DFT results

gaseous SnMe3(acac)⁻, doublet, anion of: (acetylacetonato)trimethyltin
functional: ωB97X-D3(BJ)
Hirshfeld spin population on the acetylacetonato ligand: 0.97